First-principles data

Crystal  System  Theory  Remark  Encounter complex energy relative to the infinitely separated molecule and glass [eV]
vitreous GeS2  reaction S-S + HBr → S-Br + H-S of one molecule with one S-S bond, at one 2.06 Å bond picked for a low transition state, with the attacked S bonded to 1 S and 1 Ge, and the leaving S to 2 S at an angle of 107° to the bond  r²SCAN+rVV10  not checked against measurements; a learned potential made the glass  -0.34
vitreous Si4O5N2  reaction Si-O + H2 → Si-H + H-O of one molecule with one Si-O bond, attack at the Si of one SiO2N2 unit, 1.65 Å bond taken as typical, leaving O shared by 2 Si with a bridging angle of 139°  rev-vdW-DF2 on r²SCAN+rVV10 geometries  not checked against measurements; a learned potential made the glass  0.18
borophosphosilicate glass with three B and two P to 14 Si (modelled as Si28B6P4O75)  reaction P-O + HBr → P-Br + H-O of one molecule with one P-O bond, at one 1.58 Å bond picked for a low transition state and for a low product, with the attacked P bonded to 4 O, and the leaving O to 1 P and 1 Si at an angle of 137° to the bond  r²SCAN on r²SCAN+rVV10 geometries  not checked against measurements; the glass is a bond-switching model  -0.23
amorphous Hf2Si2O5N2  reaction Si-N + H2 → Si-H + H-N of one molecule with one Si-N bond, at one 1.74 Å bond picked as typical, with the attacked Si bonded to 1 O and 3 N, and the leaving N to 2 Si and 1 Hf at angles of 91° and 138° to the bond  r²SCAN on r²SCAN+rVV10 geometries  not checked against measurements; a learned potential made the glass; the search is unsure in glasses with a metal  -0.10
vitreous TiSi2O6  reaction Si-O + H2O → Si-OH + H-O of one molecule with one Si-O bond, at one Si–O–Ti linkage of 140° chosen for a low-energy product, scissile bond 1.64 Å, 4 O around the attacked Si, 1 Si and 1 Ti around the leaving O  PBE0-D3(BJ) on r²SCAN+rVV10 geometries  not checked against measurements; a learned potential made the glass; other bonds change too; the search is unsure in glasses with a metal  -0.78